Relaxed structures from a DFT study of Ag on Al's site in Al4Sb3As (P-43m)

They can include metastable forms and reference structures, such as a clean host or a free molecule. Learned potentials proposed many of the starting structures, and made any amorphous part.

A periodic cell (1 Ag, 23 Al, 6 As and 18 Sb atoms, charge -1, atomic moments summing to 0.5 μB), relaxed in r2SCAN+rVV10:
48
Lattice="-6.0351 -6.0351 6.0351 -6.0351 6.0351 6.0351 -6.0351 0 -12.0703" pbc="T T T"
Sb -9.035 -0.009 -9.049
Al -7.502 1.499 -7.477
Al -10.566 -1.487 -7.437
Sb -8.974 -3.055 -6.002
As -12.048 -0.025 -6.017
As -6.045 0.039 -6.042
Sb -9.081 3.045 -6.025
Ag -10.686 -4.66 -4.651
Al -7.46 -1.442 -4.611
Al -10.611 1.45 -4.583
Al -4.588 1.47 -4.613
Al -13.468 -1.489 -4.534
Sb -3.041 0.002 -3.057
Sb -12.059 3.041 -3.051
Sb -12.03 -3.04 -2.952
Sb -6.022 -3.003 -3.01
Sb -15.062 -0.011 -2.999
Sb -9.044 -0.014 -3.022
Al -4.565 -1.455 -1.452
Al -13.482 1.48 -1.458
Al -7.482 1.451 -1.467
Al -10.645 4.644 -1.478
Al -10.632 -1.441 -1.431
Sb -9.024 -2.992 0.012
As -12.044 0.034 0.008
As -6.024 0 -0.019
Sb -9.059 3.041 -0.033
Al -13.525 -1.401 1.432
Al -4.564 1.424 1.43
Al -7.481 4.574 1.443
Al -7.449 -1.442 1.464
Al -10.608 1.471 1.457
Sb -12.072 -2.994 3.006
Sb -6.015 -3.019 3.041
Sb -9.038 0.005 3.021
Sb -6.028 2.977 2.984
Sb -15.029 0.055 3.06
Al -7.492 -4.628 4.558
Al -10.599 -1.457 4.6
Al -7.458 1.432 4.604
Al -13.467 1.462 4.633
Al -4.628 4.579 4.561
As -6.116 5.957 5.935
Sb -9.017 -3.029 6.036
Sb -9.066 2.983 6.042
As -12.044 -0.012 6.061
Al -7.491 4.587 7.433
Al -10.606 1.429 7.516

A periodic cell (1 Ag, 23 Al, 6 As and 18 Sb atoms, charge +1, atomic moments summing to 0.5 μB), relaxed in r2SCAN+rVV10:
48
Lattice="-6.0351 -6.0351 6.0351 -6.0351 6.0351 6.0351 -6.0351 0 -12.0703" pbc="T T T"
Sb -9.068 -0.047 -9.014
Al -10.662 -1.511 -7.416
Al -7.534 1.428 -7.445
Sb -8.949 -3.061 -6.013
As -12.056 0 -6.009
As -6.062 0.031 -6.017
Sb -9.081 3.069 -6.028
Ag -10.679 -4.738 -4.658
Al -13.47 -1.508 -4.617
Al -7.44 -1.45 -4.551
Al -10.606 1.453 -4.571
Al -4.618 1.494 -4.597
Sb -3.08 0.004 -3.068
Sb -15.033 -0.052 -2.996
Sb -9.034 0 -3.022
Sb -12.064 3.067 -3.041
Sb -12.057 -3.043 -2.935
Al -13.441 1.411 -1.469
Al -7.474 1.464 -1.463
Al -10.674 4.679 -1.471
Al -10.557 -1.456 -1.425
Al -4.571 -1.434 -1.434
As -0.135 -0.033 -0.12
Sb -9.041 3.083 -0.056
Sb -9.012 -3.01 0.041
As -12 0.017 -0.008
As -6.033 0.012 -0.012
Al -13.512 -1.375 1.395
Al -1.479 -1.441 1.414
Al -10.575 1.484 1.439
Al -7.485 4.61 1.446
Al -7.441 -1.428 1.467
Al -4.596 1.428 1.463
Sb -12.095 -2.951 3.016
Sb -6.028 -3.049 3.032
Sb -9.026 0.015 3.018
Sb -12.02 3.021 3.033
Sb -6.053 3.006 2.996
Sb -14.992 0.12 3.087
Al -7.559 -4.607 4.519
Al -10.604 -1.429 4.598
Al -7.47 1.449 4.604
Al -4.639 4.597 4.569
Al -13.406 1.502 4.685
Sb -9.057 -3.039 6.031
Sb -9.064 2.998 6.041
As -12.024 -0.004 6.081
Al -10.572 1.429 7.518

A periodic cell (1 Ag, 47 Al, 12 As and 36 Sb atoms, charge +1, atomic moments summing to 0.5 μB), relaxed in r2SCAN+rVV10:
96
Lattice="6.0351 12.0703 6.0351 6.0351 6.0351 -12.0703 -6.0351 12.0703 -6.0351" pbc="T T T"
Ag 1.37 19.447 -16.722
Sb 3.003 12.082 -15.084
Sb -0.019 15.13 -15.108
Sb 3.05 18.195 -15.049
Al 4.573 13.519 -13.514
Al 1.428 16.691 -13.54
Al 4.625 19.555 -13.464
Al 4.581 25.592 -13.51
As -0.016 12.09 -12.074
As 6.025 12.081 -12.063
Sb 2.994 15.116 -12.072
As 6.035 24.156 -12.056
As 0.005 18.104 -12.048
As 6.049 18.101 -12.041
Sb 3.028 21.129 -12.04
Al 4.603 10.593 -10.632
Al 1.434 13.5 -10.613
Al 7.479 13.512 -10.609
Al -1.459 16.645 -10.612
Al 4.584 16.661 -10.617
Al 1.448 19.557 -10.605
Al 7.468 19.565 -10.623
Al 4.591 22.712 -10.603
Al 7.474 25.613 -10.616
Sb 9.002 18.093 -9.086
Sb -0.013 9.067 -9.049
Sb 6.074 9.086 -9.024
Sb 3.023 12.058 -9.04
Sb 9.052 12.072 -9.037
Sb -0.026 15.081 -9.017
Sb 6.016 15.076 -9.047
Sb 3.013 18.1 -9.043
Sb 6.032 21.132 -9.04
Sb 3.011 24.154 -9.043
Al 4.613 7.436 -7.503
Al 1.443 10.611 -7.477
Al 4.584 13.512 -7.471
Al 1.444 16.652 -7.47
Al 7.459 16.659 -7.485
Al 10.557 19.526 -7.53
Al 4.582 19.556 -7.478
Al 1.442 22.704 -7.469
Al 7.472 22.706 -7.472
Al 4.581 25.619 -7.486
Al 7.495 10.637 -7.441
Al -1.481 13.461 -7.441
As 11.95 18.077 -6.144
Sb 3.003 3.034 -6.033
As -0.018 6.052 -6.032
Sb 3.039 9.043 -6.045
Sb -3.054 9.095 -6.037
As 0.009 12.063 -6.011
As 6.019 12.073 -6.009
Sb -2.998 15.117 -5.982
Sb 3.016 15.093 -6.021
Sb 9.012 15.069 -6.047
As 0.009 18.109 -6.034
As 6.026 18.111 -6.029
Sb 3.019 21.133 -6.032
Sb 9.043 21.123 -6.039
Al 1.444 7.46 -4.579
Al -1.479 10.647 -4.584
Al 4.585 10.615 -4.575
Al 1.451 13.523 -4.572
Al 7.466 13.521 -4.573
Al -1.42 16.672 -4.554
Al 4.586 16.671 -4.578
Al 10.591 16.658 -4.647
Al 1.449 19.556 -4.592
Al 7.469 19.563 -4.587
Al 4.576 22.712 -4.583
Sb 3.016 6.017 -2.992
Sb -0.011 9.072 -3.02
Sb 6.035 9.055 -3.002
Sb 3.011 12.064 -3.006
Sb 0.017 15.093 -2.988
Sb 6.025 15.099 -3.004
Sb 3.015 18.124 -3.008
Sb 9.049 18.104 -3.036
Sb -0.025 21.102 -3.046
Sb 2.984 24.137 -3.009
Al 1.372 22.691 -1.465
Al 1.416 4.553 -1.406
Al 4.583 7.475 -1.435
Al 1.44 10.624 -1.435
Al 4.579 13.523 -1.441
Al 1.456 16.68 -1.43
Al 7.472 16.679 -1.446
Al 4.57 19.585 -1.435
Sb 3.009 9.04 0
As 6.025 12.077 0.006
Sb 3.016 15.097 0.012
Al 4.571 10.625 1.441
Al 7.468 13.527 1.45
Al 4.583 16.67 1.455
Sb 6.016 15.087 3.027

A periodic cell (1 Ag, 47 Al, 12 As and 36 Sb atoms, charge -2), relaxed in r2SCAN+rVV10:
96
Lattice="6.0351 12.0703 6.0351 6.0351 6.0351 -12.0703 -6.0351 12.0703 -6.0351" pbc="T T T"
Sb 0.006 15.112 -15.094
Al 1.502 16.683 -13.541
Sb 3.046 9.047 -12.064
Sb 3.015 15.068 -12.075
As 0.005 18.113 -12.096
Sb 3.021 21.131 -12.095
Al 4.613 10.603 -10.565
Al 1.453 13.518 -10.625
Al 4.586 16.646 -10.635
Al -1.431 16.673 -10.639
Al 1.451 19.559 -10.649
Al 4.581 22.687 -10.632
Sb 3.045 6.041 -9.057
Sb 0.003 9.054 -9.054
Sb 2.994 12.068 -9.054
Sb 0.001 15.082 -9.081
Sb 6.029 15.076 -9.057
Sb 3.02 18.108 -9.066
Sb 6.044 21.13 -9.053
Sb 3.022 24.146 -9.051
Sb 6.065 9.06 -9.048
Sb -3.021 12.075 -9.029
Al 4.61 7.544 -7.505
Al 1.431 10.638 -7.466
Al 7.43 10.62 -7.484
Al 4.57 13.51 -7.484
Al -1.47 13.578 -7.462
Al 7.482 16.644 -7.489
Al 1.444 16.652 -7.508
Al 4.591 19.554 -7.491
Al 1.446 22.695 -7.488
Al 7.503 22.683 -7.47
Al 4.603 25.604 -7.493
As 0.022 18.113 -6.06
Sb 3.019 3.019 -6.036
Sb 2.99 9.047 -6.035
Sb -3.022 9.075 -6.031
As -0.026 12.079 -6.031
As 6.011 12.079 -6.013
Sb -3.013 15.094 -6.006
Sb 3.007 15.089 -6.036
Sb 9.022 15.053 -6.031
As 6.039 18.105 -6.037
Sb 3.029 21.135 -6.038
As 6.039 24.139 -6.04
Ag -4.657 13.452 -4.657
Al 1.445 7.483 -4.583
Al 4.563 10.617 -4.592
Al 1.421 13.525 -4.584
Al 7.456 13.509 -4.577
Al 10.613 16.646 -4.639
Al -1.449 16.655 -4.641
Al 4.583 16.66 -4.59
Al 1.459 19.543 -4.617
Al 7.5 19.555 -4.585
Al 4.585 22.712 -4.575
Al -1.471 10.647 -4.535
Sb 0.005 21.088 -3.051
Sb 0.007 3.012 -2.993
Sb -3.015 6.037 -3.017
Sb 3.017 6.033 -3.042
Sb -0.003 9.033 -3.021
Sb 6.034 9.055 -3.029
Sb -3.016 12.099 -3.017
Sb 3.005 12.073 -3.016
Sb -0.025 15.095 -3.014
Sb 6.033 15.101 -3.007
Sb -3.017 18.073 -3.017
Sb 3.02 18.112 -3.015
Al 4.586 7.475 -1.466
Al 1.436 10.611 -1.45
Al -1.46 13.473 -1.46
Al 1.439 16.652 -1.457
Al 7.498 16.677 -1.453
Al -1.463 19.543 -1.465
Al 1.399 22.68 -1.46
Al 1.505 4.567 -1.424
Al -1.433 7.469 -1.434
Al 4.581 13.519 -1.446
Al 4.58 19.569 -1.435
As 0.006 6.01 0.005
Sb 3.013 9.04 -0.007
As 0.008 12.065 0.007
As 6.035 12.07 0.003
Sb 3.018 15.095 0.006
As 0 18.109 -0.002
As 6.032 18.104 0.001
Al 4.582 10.609 1.444
Al 1.44 13.51 1.438
Al 1.449 19.566 1.448
Al 1.452 7.457 1.452
Al 7.487 13.52 1.462
Al 4.602 16.648 1.465
Sb 2.996 12.067 2.994
Al 4.584 13.466 4.582
As 5.951 11.978 5.948

A periodic cell (48 Al, 12 As and 36 Sb atoms), relaxed in r2SCAN+rVV10:
96
Lattice="6.0351 12.0703 6.0351 6.0351 6.0351 -12.0703 -6.0351 12.0703 -6.0351" pbc="T T T"
Sb 0 15.089 -15.088
Al 1.448 16.657 -13.518
Sb 3.016 9.053 -12.07
As 0.001 12.07 -12.069
Sb 3.017 15.088 -12.07
As 0 18.105 -12.07
Sb 3.017 21.123 -12.07
Al 4.587 10.622 -10.623
Al 1.448 13.519 -10.621
Al -1.448 16.657 -10.623
Al 4.587 16.657 -10.623
Al 1.448 19.553 -10.623
Al 4.587 22.692 -10.623
Sb 3.018 6.035 -9.054
Sb 0 9.052 -9.053
Sb 6.035 9.054 -9.053
Sb -3.018 12.07 -9.053
Sb 3.018 12.07 -9.053
Sb 0 15.089 -9.053
Sb 6.035 15.089 -9.053
Sb 3.018 18.105 -9.053
Sb 6.035 21.124 -9.053
Sb 3.018 24.14 -9.053
Al 4.587 7.483 -7.483
Al 1.448 10.622 -7.483
Al 7.483 10.623 -7.482
Al -1.448 13.518 -7.483
Al 4.588 13.518 -7.482
Al 1.448 16.658 -7.482
Al 7.483 16.658 -7.483
Al 4.587 19.553 -7.483
Al 1.448 22.692 -7.483
Al 7.483 22.693 -7.482
Al 4.588 25.588 -7.482
Sb 3.017 3.017 -6.035
As 0.001 6.035 -6.034
Sb -3.018 9.053 -6.035
Sb 3.017 9.054 -6.035
As 0 12.069 -6.035
As 6.036 12.07 -6.034
Sb -3.018 15.088 -6.035
Sb 3.017 15.088 -6.035
Sb 9.052 15.088 -6.035
As 0.001 18.105 -6.034
As 6.035 18.104 -6.035
Sb 3.017 21.124 -6.035
Al 1.449 7.484 -4.587
Al -1.448 10.622 -4.588
Al 4.588 10.622 -4.588
Al -4.587 13.519 -4.587
Al 1.447 13.518 -4.587
Al 7.484 13.519 -4.586
Al -1.448 16.658 -4.588
Al 4.587 16.657 -4.588
Al 10.623 16.657 -4.588
Al 1.449 19.554 -4.586
Al 7.483 19.553 -4.587
Al 4.588 22.692 -4.587
Sb 0 3.018 -3.018
Sb -3.017 6.035 -3.018
Sb 3.018 6.035 -3.018
Sb 0 9.054 -3.018
Sb 6.035 9.053 -3.018
Sb -3.018 12.07 -3.018
Sb 3.017 12.07 -3.018
Sb 0 15.089 -3.019
Sb 6.035 15.089 -3.017
Sb 3.018 18.105 -3.018
Sb 0 21.124 -3.018
Al 1.448 4.587 -1.448
Al -1.448 7.483 -1.447
Al 4.587 7.483 -1.447
Al 1.448 10.622 -1.448
Al -1.448 13.518 -1.448
Al 4.587 13.518 -1.448
Al 1.448 16.657 -1.448
Al 7.483 16.658 -1.447
Al -1.448 19.553 -1.447
Al 4.587 19.553 -1.447
Al 1.448 22.693 -1.448
As 0.001 0 0.001
As 0 6.034 0.001
Sb 3.017 9.053 0
As 0.001 12.07 0.001
As 6.035 12.069 0
Sb 3.017 15.088 0
As 0 18.105 0
Al 1.448 7.483 1.448
Al 4.587 10.622 1.447
Al 1.448 13.519 1.448
Al 7.483 13.518 1.448
Al 4.588 16.658 1.447
Al 1.448 19.553 1.448
Sb 3.018 6.035 3.017
Sb 3.018 12.07 3.017
Al 4.587 13.518 4.587

A periodic cell (1 Ag, 47 Al, 12 As and 36 Sb atoms, atomic moments summing to 1 μB), relaxed in r2SCAN+rVV10:
96
Lattice="6.0351 12.0703 6.0351 6.0351 6.0351 -12.0703 -6.0351 12.0703 -6.0351" pbc="T T T"
Ag 1.37 19.465 -16.732
Sb 3.021 24.136 -15.079
Sb 3.052 18.157 -15.047
Al 4.58 13.516 -13.519
Al 1.429 16.687 -13.54
Al 4.615 19.576 -13.485
Al 4.582 25.592 -13.518
As -0.003 12.079 -12.071
As 6.036 12.079 -12.065
Sb 3.01 15.105 -12.084
As -0.001 18.108 -12.058
As 6.04 18.104 -12.061
As 6.036 24.15 -12.066
Sb 3.03 21.14 -12.046
Al 4.613 10.594 -10.637
Al 1.448 13.515 -10.627
Al 7.489 13.516 -10.612
Al -1.455 16.653 -10.619
Al 4.581 16.663 -10.624
Al 1.452 19.561 -10.618
Al 7.471 19.561 -10.628
Al 4.597 22.709 -10.603
Al 7.481 25.603 -10.62
Sb -0.005 9.057 -9.054
Sb 3.032 12.054 -9.059
Sb 6.021 15.082 -9.059
Sb 9.016 18.091 -9.086
Sb 9.045 24.145 -9.053
Sb 6.022 27.182 -9.074
Sb 6.08 9.088 -9.01
Sb -0.009 15.081 -9.043
Sb 3.018 18.11 -9.05
Sb 0.001 21.124 -9.045
Sb 6.04 21.128 -9.042
Sb 3.02 24.152 -9.041
Al 4.607 7.467 -7.501
Al 1.447 10.617 -7.485
Al -1.469 13.504 -7.46
Al 4.585 13.513 -7.479
Al 1.452 16.65 -7.484
Al 7.469 16.652 -7.488
Al 10.59 19.505 -7.51
Al 4.588 19.558 -7.477
Al 1.449 22.7 -7.476
Al 7.489 22.696 -7.47
Al 4.593 25.609 -7.485
Al 7.491 10.651 -7.442
As 11.97 18.019 -6.13
Sb 3.011 3.023 -6.035
As -0.007 6.043 -6.031
Sb 3.026 9.043 -6.041
As 0.008 12.073 -6.032
As 6.017 12.078 -6.007
Sb -2.979 15.124 -5.988
Sb 3.021 15.089 -6.029
Sb 9.007 15.055 -6.044
As 0.024 18.113 -6.049
As 6.035 18.106 -6.033
Sb 3.024 21.134 -6.034
Sb 9.06 21.107 -6.043
Al 1.439 7.479 -4.582
Al 4.581 10.615 -4.579
Al -1.474 10.652 -4.6
Al 1.447 13.526 -4.579
Al 7.465 13.514 -4.567
Al 10.586 16.637 -4.644
Al -1.413 16.688 -4.576
Al 4.589 16.665 -4.581
Al 1.463 19.55 -4.6
Al 7.483 19.555 -4.584
Al 4.584 22.708 -4.581
Sb -0.012 21.09 -3.057
Sb 3.007 6.02 -2.997
Sb -0.018 9.066 -3.019
Sb 3.017 12.075 -3.013
Sb 0.018 15.105 -3.002
Sb 6.033 15.1 -3.007
Sb 3.025 18.118 -3.012
Sb 9.061 18.099 -3.032
Sb 3 24.135 -3.005
Al 1.387 22.673 -1.479
Al 1.428 4.559 -1.418
Al 4.588 7.478 -1.445
Al 1.443 10.627 -1.45
Al 4.588 13.524 -1.442
Al 1.462 16.673 -1.435
Al 7.484 16.674 -1.447
Al 4.58 19.574 -1.436
Sb 3.009 9.047 -0.01
As 6.032 12.071 0.004
Sb 3.022 15.093 0.01
Sb 2.993 21.148 -0.008
Al 4.579 10.616 1.439
Al 7.481 13.52 1.453
Al 4.593 16.66 1.46
Sb 6.022 15.072 3.029

A periodic cell (1 Ag, 47 Al, 12 As and 36 Sb atoms, charge -1, atomic moments summing to 0.5 μB), relaxed in r2SCAN+rVV10:
96
Lattice="6.0351 12.0703 6.0351 6.0351 6.0351 -12.0703 -6.0351 12.0703 -6.0351" pbc="T T T"
Sb 0.008 15.103 -15.098
Al 1.498 16.67 -13.547
Sb 3.038 9.039 -12.073
As 0.005 12.066 -12.068
As 6.037 12.064 -12.063
Sb -3.009 15.083 -12.07
Sb 3.013 15.068 -12.066
As 0.02 18.097 -12.086
Sb 3.032 21.123 -12.081
Al 4.596 10.614 -10.604
Al 1.441 13.51 -10.609
Al 4.588 16.643 -10.626
Al -1.428 16.652 -10.63
Al 1.46 19.551 -10.637
Al 4.59 22.688 -10.622
Sb 3.047 6.031 -9.065
Sb 6.081 9.103 -9.064
Sb 6.032 15.073 -9.052
Sb 3.022 18.1 -9.055
Sb 0.01 21.112 -9.054
Sb 0.005 9.046 -9.05
Sb -3.027 12.06 -9.029
Sb 3.005 12.063 -9.044
Sb -0.02 15.067 -9.032
Sb 6.044 21.123 -9.049
Sb 3.026 24.14 -9.046
Al 4.646 7.494 -7.528
Al 1.446 10.614 -7.469
Al 7.468 10.633 -7.464
Al 4.586 13.504 -7.477
Al 1.454 16.638 -7.49
Al 7.484 16.642 -7.485
Al 4.595 19.549 -7.482
Al 1.453 22.689 -7.48
Al 7.498 22.683 -7.471
Al 4.606 25.597 -7.49
Al -1.483 13.511 -7.429
Sb 3.034 9.03 -6.051
As 0.031 18.105 -6.05
As 0.008 6.029 -6.034
Sb -3.023 9.064 -6.032
As -0.003 12.057 -6.016
As 6.024 12.071 -6.006
Sb 9.025 15.05 -6.033
Sb -3.006 15.13 -5.987
Sb 3.021 15.077 -6.028
As 6.044 18.1 -6.033
Sb 3.033 21.128 -6.032
Ag -4.654 13.442 -4.654
Al 1.466 7.469 -4.592
Al 4.582 10.604 -4.585
Al 1.44 13.516 -4.576
Al 7.468 13.507 -4.57
Al 10.613 16.634 -4.639
Al -1.419 16.673 -4.591
Al 4.592 16.655 -4.585
Al 1.468 19.54 -4.603
Al 7.499 19.551 -4.584
Al 4.591 22.702 -4.572
Al -1.458 10.621 -4.547
Sb -0.003 3.001 -2.999
Sb -3.013 6.032 -3.016
Sb 3.027 6.016 -3.022
Sb 0.011 9.032 -3.022
Sb -2.988 12.095 -3.019
Sb 3.019 12.063 -3.014
Sb -0.003 15.086 -3.003
Sb 6.04 15.095 -3.005
Sb -3.008 18.088 -3.007
Sb 3.03 18.106 -3.011
Sb 0.006 21.086 -3.048
Al 4.594 7.469 -1.451
Al 7.504 16.668 -1.45
Al -1.45 19.548 -1.453
Al 1.399 22.667 -1.458
Al 1.455 4.57 -1.427
Al -1.437 7.473 -1.441
Al 1.447 10.609 -1.447
Al -1.441 13.478 -1.444
Al 4.591 13.514 -1.443
Al 1.453 16.654 -1.447
Al 4.586 19.561 -1.433
Sb 3.02 9.038 -0.005
As 0.012 12.054 0.012
As 6.042 12.066 0.007
Sb 3.025 15.088 0.006
As 0.003 18.103 0
Al 4.588 10.608 1.446
Al 1.442 13.511 1.44
Al 1.452 19.554 1.448
Al 1.458 7.465 1.457
Al 7.491 13.517 1.461
Al 4.603 16.65 1.46
Sb 2.992 12.057 2.989
Al 4.572 13.459 4.573
As 5.95 11.98 5.946
